Formula & Symmetry & System & Functional & Remark & Result \\
\hline
α-quartz SiO$_2$ & - & interstitial Pt, total magnetic moment 0 μB for q = +2 and 1 μB for q = +1 & HISS & a lower electronic state was found; such barriers missed their lab check, and real ones can be far lower & classical hole-capture energy barrier from the crossing of the configuration-coordinate curves, initial charge +1 0.33 eV; Marcus barrier for valence-band hole capture by the +1 charge state 0.10 eV \\
the gas-phase ion-pair formation e⁻ + SiH3CH2SiH2Me → SiH3CHSiH2CH3⁺ (rearranged) + H⁻ + e⁻ & - & parent molecule: 1,3-disilabutane & PBE0-D3(BJ)//ωB97X-D3(BJ) & not checked against measurements & 0 K thermochemical threshold energy 9.38 eV \\
wurtzite ZnO with Be on 25% of the cation sites & - & (0001) film at -2% biaxial strain, one quasi-random Zn36Be12O48 cell & DFT-r2SCAN & not checked against measurements & a-axis length 3.036 angstrom; c 5.102 angstrom \\
a-Si$_3$N$_4$ with 4.3 NH$_2$/nm² and 4.3 NH/nm² & - & MoCl5 adsorbed on a full inhibitor layer of hexafluoroacetylacetone (enol) (bound by Hhfac + NH2* → C5HO2F6* + NH3; 1.7 per nm²), less one molecule per cell,, 1.16 nm² of surface per supercell & transition-state theory on rev-vdW-DF2//r2SCAN+rVV10 & not checked against measurements; one patch of a glass that a learned potential made; the slab has a lower form; with estimated vibrations & k$_B$ T² d ln k$_{des}$/dT for molecular desorption at 400 °C 1.08 eV; decadic logarithm of the molecular desorption rate constant in s⁻¹ at 250 °C 7.5; decadic logarithm of the molecular desorption rate constant in s⁻¹ at 400 °C 9.9; decadic logarithm of the molecular desorption rate constant in s⁻¹ at 550 °C 11.3 \\
Si$_{46}$N$_{32}$C$_{26}$H$_{28}$ model of a-SiCN:H at 21 at% H & - & reaction Si-H + HF → Si-F + H2 of one molecule with one Si-H bond, at one 1.47 Å bond picked for a low transition state, with the attacked Si bonded to 1 H, 2 N and 1 C, and the leaving H to 1 Si, in the product & r2SCAN+rVV10 & the glass is a bond-switching model & QTAIM charge of the attacked Si center 3.01 e; Bader charge on the F atom of the molecule -0.88 e \\
surface reaction SiH$_2$OC(CH$_3$)(CHC(CH$_3$)(O))_ads → acac_ads + SiH$_2$_ads on Ru(10-15) & - & acac: acetylacetonate & harmonic transition-state theory on r2SCAN+rVV10//rev-vdW-DF2 & the same calculation in rev-vdW-DF2 missed its lab check on barriers; only an estimate, as no saddle converged & 200 °C forward rate constant, log10(k/s⁻¹) 9.0; 300 °C forward rate constant, log10(k/s⁻¹) 9.8; 400 °C forward rate constant, log10(k/s⁻¹) 10.3; log10 of the backward rate constant in site⁻¹ s⁻¹ at 300 °C and unit coverages 9.0 \\
4H-SiC & P63mc & Ag on Si's site, on the 2b site with 4 C neighbours at a mean 1.89 Å & G₀W₀@r2SCAN + r2SCAN relaxation energies & less sure for a partly filled d or f shell; an unsure finite-size correction; the host's gap may be too narrow; not converged with the cell's size; not checked against measurements & (-2/-3) charge transition level above the VBM 2.68 eV \\
a-InGaZnO$_4$ & - & O atom (bonded to 2 Ga and 2 Zn; 3.17 Å from the defect) at an O vacancy holding one H (charge -1; as H on metal; the missing O was bonded to 1 In and 3 Ga; nearest metals Ga at 2.0 Å, Ga at 2.2 Å, Ga at 2.5 Å, In at 2.5 Å and In at 2.9 Å) & HSE06 on r2SCAN geometries & such values missed their lab check; a learned potential made the glass; metals trap two of the electrons, and in HSE06 such forms are almost never as stable as charge +1 & oxygen-17 quadrupolar coupling C_Q -4.32 MHz \\
antiparallel bilayer of MoS2 with its upper layer shifted 7/12 of the cell's long diagonal from AbA AcA stacking & - & sites lettered from the bottom, anions in capitals, AbA BaB is at 1/3 & r2SCAN+rVV10 & not checked against measurements & total energy referenced to the AbA BaB-stacked structure 19.49 meV per unit cell; interlayer gap Δz between the interfacial atomic planes 3.223 angstrom \\
*SiHCl$_3$ → *SiCl$_3$ + *H on the Co/Si-terminated CoSi(100) facet & - & - & harmonic transition-state theory on rev-vdW-DF2 & this method missed its lab check on barriers; a pose with a barely broken bond is lower; it probably has a faster way to split; an earlier saddle may be higher; further bonds break past the saddle & 200 °C forward rate constant, log10(k/s⁻¹) 13.0; 300 °C forward rate constant, log10(k/s⁻¹) 13.1; 400 °C forward rate constant, log10(k/s⁻¹) 13.0 \\
NiAl & Pm-3m & (6 5 -1)-oriented surface, unreconstructed (110) vicinal & r2SCAN+rVV10 on rescaled PBEsol geometries & not checked against measurements & surface energy 2.17 J/m2 \\
gas-phase electron-impact dissociative ionization e + CrO$_2$Cl → CrO$_2$⁺ + Cl + 2e & - & - & PBE0-D3(BJ)//ωB97X-D3(BJ) & not checked against measurements; the double hybrid and the other functionals disagree & 0 K thermochemical threshold energy 13.42 eV \\
bare Mo(110) & - & surface Mo atom (bonded to 10 Mo, and to Br of the adsorbate; level with the adsorbate-free surface's top heavy atom; one of 4 alike) beside intact adsorbed HfBr4, coverage 0.89 per nm² & r2SCAN on r2SCAN+rVV10 geometries & partly dissociated, with a bond stretched by over 18% & Bader atomic charge q(Mo) in the electronic ground state 0.03 e; final-state partial charge on Mo from Bader analysis, including the charge of the core hole -0.39 e \\
amorphous Al2O3 with 7.2 OH per nm² & - & reaction O-H* + AlMe3 → O-AlMe2* + CH4 (AlMe3 = trimethylaluminium) at a full inhibitor layer of aniline (bound by aniline + OH* → C6H6N* + H2O; 4.5 per nm²), less one molecule per cell,, 1.11 nm² cell, gas at 10 Pa & transition-state theory on optB88-vdW//r2SCAN+rVV10 & not checked against measurements; one patch of a glass that a learned potential made; the slab has a lower form; with estimated vibrations & log10 of the first-order rate constant for reaction of the adsorbed species, in s⁻¹, at 250 °C 0.3 \\
bare monoclinic-phase HfO$_2$ (001) substrate & - & Cl atom (in Cl3Ti; bonded to Ti) of reacted TiCl4 (split into Cl3Ti (on Hf and O) and Cl (on Hf)), surface coverage 0.95 nm⁻² & r2SCAN ΔSCF on r2SCAN+rVV10 geometries & its lab check passed, but had no case like this; the surface is metastable, as it has a lower form; other products may be lower & E$_B$(Cl 2p3/2) (adsorbate-free surface E$_{vac}$ = 0, calibrated to one experimental line) 204.39 eV \\
gas-phase dissociative electron attachment e⁻ + imidazole → C3H3N2 (SMILES C1=CN=C[N]1) + H⁻ & - & - & PBE0-D3(BJ)//ωB97X-D3(BJ) & not checked against measurements & 0 K thermochemical threshold energy 3.45 eV \\
Ga(NMe2)3 adsorbed on hydroxylated bixbyite In2O3(111), with 3.4 bridging OH per nm² & - & adsorbed as the whole molecule, 0.56 per square nanometre & r2SCAN+rVV10 & a bond of the surface opens & adsorbate net charge from Bader analysis 0.12 e; vacuum level shift ΔE$_{vac}$ due to adsorption -0.09 eV \\
wurtzite Al$_{0.67}$Sc$_{0.33}$N (0001) film sandwiched between short-circuited SrO-terminated SrMoO$_3$(001) electrodes & - & 8 cation planes thick, ordered alloy with zigzag chains of the rarer cation, cubic perovskite SrMoO3 strained to fit the film, abrupt single-domain model & PBEsol on r2SCAN+rVV10 geometries & not checked against measurements; an electrode reconstructed; sensitive to spin; carriers spilled into the film in r2SCAN+rVV10, so barriers and fields reflect a pinned band edge, not the interface & through-thickness electric field in the film (positive along P, negative against it) -14.0 MV/cm \\
B20 AuBe & - & geometry optimized at the r²SCAN level & HSE06 + Boltzmann transport with a constant mean free path & not checked against measurements & three-axis average of the transverse orbital MR at a field-mean free path product of 100 T nm 1.9 %; three-axis average of the transverse orbital MR at a field-mean free path product of 1000 T nm 62 %; ordinary (orbital) longitudinal magnetoresistance averaged over three axes at a field–mean-free-path product of 100 T nm 0.90 %; ordinary (orbital) longitudinal magnetoresistance averaged over three axes at a field–mean-free-path product of 1000 T nm 23 % \\
a free-standing (010) film of 6 cation layers cut from antipolar orthorhombic (Pbca) Hf0.5Zr0.5O2 & - & indexed on a 10.0 × 5.2 × 5.1 Å cell, Hf and Zr in alternate planes, at -3% biaxial strain, bare & one-shot HSE06 on r2SCAN+rVV10 orbitals and geometries & not checked against measurements & surface energy (mean of both faces, relative to the equally strained crystal) 1.79 J/m2; E$_{rel}$ (ref. bulk m-phase, P21/c, at zero strain) 580.8 meV per cation; bulk energy change from the unstrained monoclinic (P21/c) phase to the parent crystal at the slab's strain 137.3 meV per cation \\
a-In–Ga–Zn–O with cation ratio In:Ga:Zn = 1:1:2 & - & In atom (with a share of the trapped electrons; neighbours O at 2.13, 2.16, 2.22 and 2.28 Å; nearest metal In at 2.94 Å; 2.8 Å from the defect) at interstitial H (charge -1; as a hydroxyl; nearest metals Zn at 2.3 Å, In at 2.5 Å, In at 2.8 Å, Zn at 2.8 Å and Ga at 3.1 Å) & LAK ΔSCF on r2SCAN geometries & not checked against measurements; a learned potential made the glass; it may ionize in a larger cell; metals trap two of the electrons, and in HSE06 such forms are almost never as stable as charge +1; includes a lasting rearrangement of the glass; without the cell's charged background, about 0.2 eV higher per unit of positive charge & In 3d XPS binding energy shift vs. the mean over In atoms in the defect-free film -0.79 eV \\
initially clean W(110) surface with F at a coverage of 7.1 × 10¹⁴ cm⁻² & - & recoil ejection of F from the surface, 5.525 eV F recoil perpendicular to and away from the surface, outermost site, 2 F–W surface bonds, cell area 0.85 nm², 0 K, one run & r2SCAN molecular dynamics & - & maximum restoring force on the F atom 2.94 eV/Å; outward normal displacement of F at peak force 0.62 angstrom; trajectory angle to the surface normal upon detachment of the fluorine 4 °; kinetic energy of F parallel to the surface at the moment of escape 0.01 eV; lattice kinetic energy as the departing F atom clears the slab 0.13 eV; max atomic displacement (slab atoms, at the time of F escape) 0.09 angstrom \\
the gas-phase abstraction SiH3N(CH3)2 + H → SiH2N(CH3)2 + H2 & - & - & CCSD(T)//ωB97X-D3(BJ) & - & reaction enthalpy ΔH$_r$ (298 K) -61.5 kJ mol⁻¹ \\
Al(N(CH3)2)I adsorbed on Al-terminated θ-CuAl2(001) & - & - & r2SCAN+rVV10//rev-vdW-DF2 & the same calculation in rev-vdW-DF2 missed its lab check & formation energy E$_f$ with respect to solid aluminum and gaseous CH$_4$, NH$_3$, HI and H$_2$ -1.05 eV \\